First-principles data

According to r2SCAN meta-GGA, Pt on Ge's site in α-quartz GeO2 in P3121 has a Bader charge of the Pt atom (defect charge +3) of 1.60 e, a Bader charge of the Pt atom (defect charge 0) of 1.48 e, a Bader charge of the Pt atom (defect charge -1) of 1.19 e, a Bader charge of the Pt atom (defect charge -2) of 0.89 e and a Bader charge of the Pt atom (defect charge -3) of 0.90 e.
At the r2SCAN meta-GGA level, an O atom (bonded to 2 Ga and 1 Zn; 3.69 Å from the defect) at interstitial H (charge +1; as a hydroxyl; nearest metals Ga at 2.5 Å, In at 2.7 Å, Zn at 2.8 Å, Ga at 3.1 Å and In at 3.1 Å) in amorphous In-Ga-Zn-O (In:Ga:Zn = 3:2:1) (remark: such values missed their lab check; a learned potential made the glass; includes a lasting rearrangement of the glass) shows a quadrupole coupling C_Q of ¹⁷O of 4.57 MHz and a field-gradient asymmetry η of 0.30.
According to DD-PBE0 on HSE06 geometries, the (v_O + Y_Zr) complex in zircon-type ZrSiO4 (charge 0, spin 1/2, about Cs symmetry, nucleus: Si with 3 O at 1.61 to 1.62 Å, with the most spin) (remark: this charge is never the stable one) has a net spin on the atom (in its Voronoi cell) of 0.549 electrons.
At the DFT (PBEsol) level, Cu5 cluster on H-terminated Si(110) (one H per top Si atom) (lowest form found, unreacted with the surface) (remark: the same calculation in r2SCAN+rVV10 missed its lab check; includes a change of depth between the clusters; a larger cell may hold a lower, longer shape; rests on an intact structure that is metastable against reacting with the surface) shows an energy to detach one atom as an isolated adatom of -0.15 eV.
According to HSE06 ΔSCF on r2SCAN geometries, the (Hf_Al + Ga_Al) complex in corundum (aluminium oxide) (charge +1, atom: O with 2 Al at 1.87 to 1.88 Å, 1 Ga at 2.11 Å and 1 Hf at 2.11 Å, 2.1 Å from the defect) (remark: such values missed their lab check) has a core-level O 1s binding-energy shift (relative to the perfect crystal) of 0.39 eV.
At the r2SCAN meta-GGA level, Y diffusion by exchange with a vacancy in titanium mononitride in #225 (on Ti's site, paired with a vacancy of Ti) (remark: not checked against measurements; activation energies built on it missed their lab check) shows a migration barrier (in all three dimensions) of 3.61 eV and a top of the highest hop in which the guest moves (above the lowest guest-vacancy pair) of 3.61 eV.
According to PBEsol on r2SCAN+rVV10 geometries, a short-circuited Mo(110)/wurtzite Al0.67Sc0.33N(0001)/Mo(110) capacitor (8 cation planes thick, ordered alloy with zigzag chains of the rarer cation, bcc Mo strained to fit the film, single domain, with Ti in place of the metal of the electrode's first plane at its top interface, polarized toward the top interface) (remark: not checked against measurements; an interface reacted) has an out-of-plane electric field in the film (negative if it opposes the polarization) of -1.0 MV/cm.
According to HSE06 ΔSCF on r2SCAN geometries, an In atom (neighbours O at 2.08, 2.09, 2.13, 2.21, 2.21 and 2.64 Å; nearest metal Ga at 3.25 Å; 2.59 Å from the defect) at interstitial H (charge +1; as a hydroxyl; nearest metals Ga at 2.2 Å, In at 2.6 Å, In at 2.6 Å, In at 2.7 Å and In at 2.7 Å) in In-Ga-O in the amorphous phase (In:Ga at. ratio 3:1) (remark: not checked against measurements; a learned potential made the glass; without the cell's charged background, about 0.2 eV higher per unit of positive charge) has a core-level In 3d binding-energy shift (relative to its element's mean in the defect-free film) of 0.35 eV.
At the HSE06 hybrid DFT level, Ge on C's site next to Mg on C's site in C in Fd-3m (charge -1, spin 1/2, about Cs symmetry, nucleus: C with 4 C at 1.52 to 1.55 Å, 4.27 Å from the atom with the most spin) shows a principal ¹³C hyperfine value (smallest in size) of 18.7 MHz, a principal ¹³C hyperfine value (middle in size) of 19.0 MHz, a principal ¹³C hyperfine value (largest in size) of 22.5 MHz and a core-polarization part of the isotropic ¹³C hyperfine coupling of -0.47 MHz.
At the HSE06 hybrid DFT level, the (Mg_Ga + Fe_Ga) complex in wurtzite gallium(III) nitride (charge 0, spin 2, about Cs symmetry, nucleus: Ga with 4 N at 1.94 to 1.99 Å, 3.18 Å from the atom with the most spin, mean of 2 alike) shows a quadrupole coupling eQVzz/h of ⁶⁹Ga of 14.3 MHz, a field-gradient asymmetry η of 0.10, a net spin on the atom (in its Voronoi cell) of 0.006 electrons, a net s spin on the atom (in its PAW sphere) of 0.003 electrons and a net p spin on the atom (in its PAW sphere) of 0.002 electrons.
According to HSE06 hybrid DFT, Co_Hf in ordered Hf0.5Zr0.5O2 in #7 (polar orthorhombic phase, Hf and Zr in alternate (001) planes, charge +1, spin 1, about C1 symmetry, nucleus: O with 1 Co at 1.94 Å, 1 Hf at 2.07 Å and 1 Zr at 2.20 Å, 1.94 Å from the atom with the most spin) (remark: a lower, rearranged state exists; the ground state is unsure) has a net p spin on the atom (in its PAW sphere) of 0.022 electrons.
According to PBEsol on HSE06 geometries, a Si dangling bond (backed by three Si, a model of the Pb1 centre) with added O (charge +1; 0.8 Å into the Si from the interface; nearest its centre are O at 0.8 Å, Si at 0.8 Å and Si at 2.3 Å) in a stack of SiO2/Si(001) (remark: atoms' shifts narrowly missed their lab check; one small model of the interface; the defect has rebonded away from its first site) has an initial-state Si 2p binding-energy shift caused by the defect (one atom 0.8 Å from the defect's centre) of 2.04 eV, an initial-state Si 2p binding-energy shift caused by the defect (one atom 2.3 Å from the defect's centre) of 0.97 eV, an initial-state Si 2p binding-energy shift caused by the defect (one atom 2.7 Å from the defect's centre, the lower in value of 2 sorts there) of 0.56 eV, an initial-state Si 2p binding-energy shift caused by the defect (one atom 2.7 Å from the defect's centre, the higher in value of 2 sorts there) of 0.66 eV, an initial-state O 1s binding-energy shift caused by the defect (one atom 3.1 Å from the defect's centre) of 0.63 eV and an initial-state Si 2p binding-energy shift caused by the defect (one atom 3.5 Å from the defect's centre) of 0.28 eV.